rev-vdW-DF2 run on SnMoSe₄ (#10) finished: crystallographic density Dx = 6.250 g/cm3, mean nearest-neighbour distance = 2.582 Å, lattice constant a = 5.734 Å, b-axis lattice constant = 3.563 Å, lattice constant c = 6.908 Å, β angle of the conventional unit cell = 92.90 deg
PBE run on WO3 (P-421m) finished: crystallographic density Dx = 6.707 g/cm3, mean nearest-neighbour distance = 1.809 Å, lattice constant a = 7.647 Å, lattice constant c = 3.926 Å, smallest separation between any tungsten atom and another atom = 1.787 Å; vs lab value: WO3 (P21/c): density 7.16 g/cm³
PBEsol run on NbC (P-6m2) finished: crystallographic density Dx = 7.685 g/cm3, mean nearest-neighbour distance = 2.257 Å, lattice constant a = 3.026 Å, lattice constant c = 2.858 Å, smallest separation between any niobium atom and another atom = 2.257 Å; vs lab value: NbC (rock-salt, Fm-3m): density 7.6 g/cm³
PBE run on TaGe3 (Pm-3n) finished: crystallographic density Dx = 9.532 g/cm3, mean nearest-neighbour distance = 2.666 Å, lattice constant a = 5.180 Å, ⟨dNN⟩ (Ta site, 12-fold coordination) = 2.895 Å
PBEsol run on zinc-blende indium monophosphide, under biaxial strain of +1.2% in the (001) plane finished: crystallographic density Dx = 4.719 g/cm3, mean nearest-neighbour distance = 2.554 Å, minimum first-shell distance around P = 2.554 Å, distance from phosphorus to the furthest atom in its first coordination sphere = 2.554 Å, strain along the (001) plane normal = -1.353 %; vs lab value: unstrained InP (F-43m): density 4.79 g/cm³ (300 K)
PBE run on AlIn5N6 (Cm) finished: crystallographic density Dx = 6.310 g/cm3, mean nearest-neighbour distance = 2.062 Å, lattice constant a = 6.038 Å, b-axis lattice constant = 10.48 Å, lattice constant c = 6.037 Å, β angle of the conventional unit cell = 109.3 deg
PBE run on Pd3Al (Pm-3m) finished: crystallographic density Dx = 9.648 g/cm3, mean nearest-neighbour distance = 2.762 Å, lattice constant a = 3.906 Å, ⟨dNN⟩ (Al site, 12-fold coordination) = 2.762 Å
r2SCAN run on SrLaCuO₄ (#65) finished: crystallographic density Dx = 6.373 g/cm3, mean nearest-neighbour distance = 2.114 Å, lattice constant a = 5.419 Å, b-axis lattice constant = 12.60 Å, lattice constant c = 5.405 Å
r2SCAN run on AlB₂PAs₂ (#156) finished: crystallographic density Dx = 3.987 g/cm3, mean nearest-neighbour distance = 2.082 Å, lattice constant a = 3.534 Å, lattice constant c = 8.836 Å, ⟨dNN⟩ (Al site, 4-fold coordination) = 2.313 Å
PBE run on HfZrSi₄ (#22) finished: crystallographic density Dx = 6.424 g/cm3, mean nearest-neighbour distance = 2.653 Å, lattice constant a = 5.089 Å, b-axis lattice constant = 8.668 Å, lattice constant c = 8.955 Å, ⟨dNN⟩ (Zr site, 10-fold coordination) = 2.830 Å
PBEsol run on HfTa (#12) finished: crystallographic density Dx = 15.36 g/cm3, mean nearest-neighbour distance = 2.827 Å, lattice constant a = 10.17 Å, b-axis lattice constant = 4.767 Å, lattice constant c = 5.896 Å, β angle of the conventional unit cell = 125.4 deg
PBE+D3(BJ) run on GaSe (gallium monoselenide) (#194) finished: crystallographic density Dx = 6.021 g/cm3, mean nearest-neighbour distance = 2.741 Å, lattice constant a = 3.764 Å, lattice constant c = 6.686 Å, smallest separation between any gallium atom and another atom = 2.741 Å; vs lab value: GaSe (hexagonal, P63/mmc): density 5.03 g/cm³